compound	case	method	remark	QCC C_Q for In-115 [MHz]
amorphous InGaZnO4 of low density (5.24 g/cm³)	In atom (bonded to 5 O; 3.00 Å from the defect) at interstitial H (charge -1; as H on metal; nearest metals Ga at 1.5 Å, Zn at 2.7 Å, Ga at 2.8 Å, Ga at 3.0 Å and In at 3.0 Å)	HSE06 on r2SCAN geometries	such values missed their lab check, which had only other elements; a learned potential made the glass; usually not the lowest form at this charge	391